Calculated properties

ωB97X-D3(BJ) gives gaseous nPrSH⁻ (doublet, in loosely held pieces, anion of: 1-propanethiol) (remark: the ion is at best metastable) a d_min(C–H) of 1.085 Å, a shortest C-C distance of 1.484 Å and a d_min(S–H) of 1.343 Å.
ωB97X-D3(BJ) predicts that gaseous (SiMe2OMe)2O⁻ (doublet, in loosely held pieces, anion of: 1,3-dimethoxytetramethyldisiloxane) (remark: the ion is at best metastable) has a d_min(C–H) of 1.095 Å, a d_min(C–O) of 1.423 Å, a d_min(Si–O) of 1.567 Å and a d_min(Si–C) of 1.872 Å.
ωB97X-D3(BJ) predicts that gaseous CH2Cl2⁻ (doublet, in loosely held pieces, anion of: dichloromethane) has a d_min(C–H) of 1.080 Å and a d_min(C–Cl) of 1.710 Å.
ωB97X-D3(BJ) gives gaseous CH2FI⁻ (doublet, in loosely held pieces, anion of: fluoroiodomethane) a d_min(C–H) of 1.082 Å, a C–F interatomic distance of 1.359 Å and a C–I interatomic distance of 3.726 Å.
PBE0-D3(BJ) gives gaseous CH2CHNH2 a d_min(C-H) of 1.080 Å, a longest C-H bond length of 1.09 Å, a C-C distance of 1.33 Å, a d(C-N) of 1.38 Å, a d_min(N-H) of 1.000 Å and a longest N-H bond length of 1.01 Å.
ωB97X-D3(BJ) gives gaseous PhOMe⁻ (doublet, in loosely held pieces, anion of: anisole) (remark: the ion is at best metastable) a d_min(C–H) of 1.095 Å, a d_min(C–O) of 1.273 Å and a shortest C-C distance of 1.390 Å.
ωB97X-D3(BJ) predicts that gaseous nBuSH⁻ (doublet, in loosely held pieces, anion of: 1-butanethiol) (remark: the ion is at best metastable) has a d_min(C–H) of 1.096 Å, a shortest C-C distance of 1.488 Å and a d_min(S–H) of 1.346 Å.
ωB97X-D3(BJ) predicts that gaseous CH2ClI⁻ (doublet, in loosely held pieces, anion of: chloroiodomethane) has a d_min(C–H) of 1.079 Å, a C–Cl interatomic distance of 1.706 Å and a C–I interatomic distance of 3.899 Å.
PBE0-D3(BJ) predicts that gaseous CH3CH2CCH has a d_min(C-H) of 1.060 Å, a longest C-H bond length of 1.09 Å, a d_min(C-C) of 1.200 Å and a longest carbon-carbon bond length of 1.53 Å.
PBE0-D3(BJ) predicts that gaseous CHCCHO has a d_min(C-H) of 1.060 Å, a longest C-H bond length of 1.10 Å, a d_min(C-C) of 1.200 Å, a longest carbon-carbon bond length of 1.44 Å and a d(C-O) of 1.20 Å.